{"formula": "Cu2AgSbTe4", "sg": "C2/m", "xc": "MACE-MPA-0 (machine-learned potential)", "remark": "doubtful: the cell and its end members may not have kept one structure", "Ag3SbTe4–Cu3SbTe4 mixing energy (C2/m endmembers as reference) [meV/atom]": 14.87}